At the level of a mean-field microkinetic model on RPBE//rev-vdW-DF2 (worse than guessing on published processes), thermal ALD of ScSi on Sc/Si-terminated ScSi(010) (axes c < a < b) from ScCp3, then Si2Cl6, then H2 (doses: 10 Pa for 2 s then 100 Pa for 10 s then 100 Pa for 10 s, with 5 s purges) (remark: this model missed its lab check; the model has no silicide that is richer in Si; the precursor already loosens a ligand as it lands; the model has no sink for the precursor's carbon, so any that stays limits growth; some by-products' volatility is assumed; self-limited growth, with solid C favoured) shows a net Sc growth per cycle at 400 °C of 0.35 atoms/nm².